SnPtY (P6̄2m) by r2SCAN meta-GGA -> per-atom electron population of the occupied Sn(5p) states 2.9, band center ε_5p − EF of occupied Sn states -3.27 eV
Cu₂Pa₃Si₄ (C2/m) by r2SCAN meta-GGA -> per-atom electron population of the occupied Si(3p) states 2.7, band center ε_3p − EF of occupied Si states -3.49 eV
C₂₆H₂₈N₆ (P1̄) by r2SCAN+rVV10 -> per-atom electron population of the occupied C(2p) states 2.8, mean energy of the filled carbon 2p states measured from the valence band edge -5.03 eV, per-atom electron population of the occupied H(1s) states 0.7, mean energy of the filled hydrogen 1s states measured from the valence band edge -5.61 eV, per-atom electron population of the occupied N(2p) states 3.5, mean energy of the filled nitrogen 2p states measured from the valence band edge -3.56 eV
WLaN₃ (C2/c) by r2SCAN meta-GGA -> per-atom electron population of the occupied La(5d) states 1.3, mean energy of the filled lanthanum 5d states measured from the valence band edge -2.21 eV, per-atom electron population of the occupied La(4f) states 0.2, mean energy of the filled lanthanum 4f states measured from the valence band edge -1.17 eV, per-atom electron population of the occupied W(5d) states 3.7, mean energy of the filled tungsten 5d states measured from the valence band edge -3.37 eV
Zn₄RuSc₅ (P4/mmm) by r2SCAN meta-GGA -> per-atom electron population of the occupied Sc(3d) states 2.1, band center ε_3d − EF of occupied Sc states -1.65 eV, per-atom electron population of the occupied Ru(4d) states 7.6, band center ε_4d − EF of occupied Ru states -2.02 eV, per-atom electron population of the occupied Zn(3d) states 9.9, band center ε_3d − EF of occupied Zn states -7.23 eV
B₆C (R3̄m) by r2SCAN meta-GGA -> per-atom electron population of the occupied B(2p) states 2.3, per-atom electron population of the occupied C(2p) states 2.9, band center ε_2p − EF of occupied C states -3.91 eV
Ag₄SbS₅ (I4/m) by r2SCAN meta-GGA -> per-atom electron population of the occupied Ag(4d) states 9.7, band center ε_4d − EF of occupied Ag states -3.81 eV, per-atom electron population of the occupied Sb(5s) states 1.7, band center ε_5s − EF of occupied Sb states -9.63 eV, per-atom electron population of the occupied Sb(5p) states 2.4, per-atom electron population of the occupied S(3p) states 4.7
Ga₂Cu₂TeSe₃ (C2) by r2SCAN meta-GGA -> per-atom electron population of the occupied Cu(3d) states 9.8, mean energy of the filled copper 3d states measured from the valence band edge -1.99 eV, per-atom electron population of the occupied Ga(4s) states 1.1, mean energy of the filled gallium 4s states measured from the valence band edge -7.70 eV, per-atom electron population of the occupied Ga(4p) states 1.7, per-atom electron population of the occupied Te(5s) states 1.7
Li3Y(BO3)2 (P21/c) by r2SCAN meta-GGA -> per-atom electron population of the occupied Y(4d) states 1.1, mean energy of the filled yttrium 4d states measured from the valence band edge -2.80 eV, per-atom electron population of the occupied B(2p) states 1.0, mean energy of the filled boron 2p states measured from the valence band edge -4.05 eV, per-atom electron population of the occupied O(2p) states 5.0, mean energy of the filled oxygen 2p states measured from the valence band edge -2.38 eV
Rh₆SrGe₃Si (P6̄m2) by r2SCAN meta-GGA -> per-atom electron population of the occupied Rh(4d) states 8.4, band center ε_4d − EF of occupied Rh states -2.61 eV, per-atom electron population of the occupied Ge(4s) states 1.4, band center ε_4s − EF of occupied Ge states -9.14 eV, per-atom electron population of the occupied Ge(4p) states 2.7, band center ε_4p − EF of occupied Ge states -3.74 eV
C₁₆H₁₀Fe₄O₁₂S₄ (P1̄) by r2SCAN+rVV10 -> per-atom electron population of the occupied Fe(3d) states 6.9, mean energy of the filled iron 3d states measured from the valence band edge -1.93 eV, per-atom electron population of the occupied H(1s) states 0.7, mean energy of the filled hydrogen 1s states measured from the valence band edge -4.99 eV, per-atom electron population of the occupied C(2p) states 2.4, mean energy of the filled carbon 2p states measured from the valence band edge -5.55 eV
Sc12Ni6Bi (Im-3) by r2SCAN meta-GGA -> per-atom electron population of the occupied Bi(6p) states 4.1, band center ε_6p − EF of occupied Bi states -3.34 eV